r2SCAN meta-GGA predicts that the sulfur–vacancy complex (S_O–V_O) in wurtzite ZnO (charge 0, Cs symmetry, local vibrational mode: the 3rd highest of 3, in a phonon gap) (remark: its lab check passed, but had no case like this) has a harmonic frequency shift Δω for ³⁴S relative to ³²S at the defect's sulfur site of -6.9 cm^-1. r2SCAN meta-GGA gives the antimony–silicon complex (Sb_Ge–Si_Ge) in Ge-I (at the measured lattice, charge +1, C3v symmetry, local vibrational mode: the highest of 2, 2-fold degenerate) a ²⁸Si→³⁰Si isotope shift of the harmonic frequency for the defect's Si atom of -10.4 cm^-1. r2SCAN meta-GGA predicts that the carbon–oxygen complex (C_As–O_As) in B3 AlAs (charge 0, Cs symmetry, local vibrational mode: the 5th highest of 12 found about its light atoms) (remark: further local modes may be missing) has a ν_harm(¹⁸O) − ν_harm(¹⁶O) for isotopic substitution of the defect O of -17.9 cm^-1. r2SCAN meta-GGA gives the aluminum–nitrogen complex (Al_Zr–N_O) in ZrHfO4 (space group Pc) (polar orthorhombic phase, Hf and Zr in alternate (001) planes, charge +1, at a 3-fold site of O, C1 symmetry, local vibrational mode: the only one, mainly a stretch of O-N) (remark: its lab check passed, but had no case like this) a Δω_harm (¹⁴N → ¹⁵N at the defect N) of -15.1 cm^-1 and a harmonic isotopic shift on replacing ¹⁶O with ¹⁸O at a site 1.43 Å from the defect's N of -25.4 cm^-1.